Calculated properties

| formula | space group | theory | result |
|---|---|---|---|
| Li2CdSn | Fm-3m | r²SCAN | volume 19 Å³ per atom |
| RbBC8 | P-62m | HSE | calculated band gap 0.6 eV |